Simulation summary

Ti3WO8 [C222, no. 21] was studied in PBEsol, where its lattice constant a equals 5.441 Å, its lattice constant b equals 9.463 Å, its lattice constant c equals 5.443 Å, its density equals 5.397 g/cm³, its mean distance to the nearest neighbour equals 1.939 Å and its shortest distance from O to its first shell of neighbours equals 1.917 Å.

Zn2SnMgO4 [P-42m, no. 111] (under an applied pressure of 8 GPa) was studied in PBE, where its lattice constant a equals 4.767 Å, its lattice constant c equals 4.620 Å, its density equals 5.341 g/cm³, its mean distance to the nearest neighbour equals 2.011 Å, its shortest distance from O to its first shell of neighbours equals 1.973 Å and its longest distance from O to its first shell of neighbours equals 2.215 Å.

Within PBE, WTiN [P31m, no. 157] is found to have a bulk modulus of 272 GPa.

perovskite RbMnF3 [Pm-3m] (+2.4% biaxial strain in the (001) plane) was studied in PBEsol+U, where its magnetic moment equals 0.00 μB per atom.

Within LAK, SnMg2SiO6 [R3, no. 146] (remark: doubtful: it includes the strain energy of another functional's geometry) is found to have a formation energy of -2.64 eV per atom.

rutile titanium dioxide (+1.5% equibiaxial strain in (001), other strain components zero) was studied in PBE, where its mean distance to the nearest neighbour equals 1.967 Å, its shortest distance from O to its first shell of neighbours equals 1.967 Å and its longest distance from O to its first shell of neighbours equals 2.044 Å.

Sn2HfO6 [P-3m1, no. 164] was studied in PBEsol, where its density equals 8.690 g/cm³, its mean distance to the nearest neighbour equals 2.176 Å, its lattice constant a equals 3.528 Å, its lattice constant c equals 9.075 Å and its mean distance from the Sn site to its 8 nearest neighbours equals 2.203 Å.

Within PBEsol, InGaSb2 [C2/m, no. 12] is found to have a density of states within about 0.2 eV of the Fermi level of 0.419 states/eV per atom and a mean Fermi velocity of 9.537 10⁵ m/s.

Within HSE06, ZrPtS4 [P2/m] (+0.8% biaxial strain in the (100) plane) is found to have a calculated smallest direct gap of 1.722 eV.

Within r2SCAN, ScLa3O6 [Pm, no. 6] is found to have a calculated band gap of 4.09 eV.

GeSi2N4 [Pm, no. 6] (uniaxially strained by +1% along [100]) was studied in PBE, where its energy relative to the unstrained cell equals 0.908 meV/atom and its uniaxial stress, positive in tension equals 2.692 GPa.

A two-dimensional crystal of Ge2MoCrTe6 was studied in r2SCAN, where its largest spin moment on one atom equals 3.086 μB.

Within PBEsol, strontium titanate (SrTiO3) [P4mm, no. 99] (under an applied pressure of 3 GPa) (remark: doubtful) is found to have a shortest distance from Ti to its first shell of neighbours of 1.923 Å.

β-silicon nitride [P6_3/m, no. 176] (uniaxially strained by +1.6% along [0001]) was studied in GFN1-xTB (tight binding), where its calculated band gap equals 5.02 eV. Experiment gives unstrained Si3N4 (amorphous) a band gap of 5.0 eV (stoichiometric).

Within rev-vdW-DF2, Hf2Se3Te [P-3m1, no. 164] (P-3m1 ordered phase, 25% dissimilar pairs) (remark: doubtful: it includes the strain energy of another functional's geometry) is found to have an energy relative to the P3m1 order with 25% unlike pairs of -0.121 meV/atom.

BST50 (BaSrTi2O6) [P4/mmm, no. 123] (uniaxially strained by -1.2% along [100]) was studied in PET-OMAD-S (machine-learned potential), where its energy relative to the unstrained cell equals 1.554 meV/atom and its uniaxial stress, positive in tension equals -3.436 GPa.